Simulation summary

Formula, Symmetry, Functional, Largest spin moment within a sphere [μB]
Rb₂CaEuSb₂, P4̄m2, r2SCAN+rVV10, 6.92
Ra₂YWO₆, R3̄m, r2SCAN+U, 0.45